- GaBP₂ (R3m, no. 160): LDA (remark: doubtful: it includes the strain energy of another functional's geometry) heat of formation -0.16 eV atom⁻¹
- Hf₃C₂ (P6₃/mmc, no. 194): PBE heat of formation -0.76 eV atom⁻¹
- NaLiTa₂O₆ (R32, no. 155): MACE-MPA-0 (machine-learned potential) heat of formation -2.82 eV atom⁻¹
- RuCo₂Cu (C2/m, no. 12): LDA (remark: not the ground state; doubtful: it includes the strain energy of another functional's geometry) heat of formation 0.24 eV atom⁻¹
- Ni₂NCl (P3m1, no. 156): PBE (remark: doubtful: it includes the strain energy of another functional's geometry) heat of formation 0.15 eV atom⁻¹
- MgCd₂HgO₄ (R3m, no. 160): LDA heat of formation -1.27 eV atom⁻¹
- MgPbZr2S6 (Pmm2): r2SCAN heat of formation -1.37 eV atom⁻¹
- MgNb2 (P63/mmc): PBEsol heat of formation 0.37 eV atom⁻¹
- Cu₂NCl (C2, no. 5): PBE (remark: doubtful: it includes the strain energy of another functional's geometry) heat of formation 0.36 eV atom⁻¹
- NaHgCl₃ (Pm3̄m, no. 221): PET-MAD-S 1.6 (machine-learned potential) heat of formation -1.12 eV atom⁻¹
- LiAsSe₂ (C2/m, no. 12), initially P1̄: r2SCAN (remark: doubtful: it includes the strain energy of another functional's geometry) heat of formation -0.62 eV atom⁻¹
- In₃GaN₂As₂ (P4̄m2, no. 115): PBEsol heat of formation 0.06 eV atom⁻¹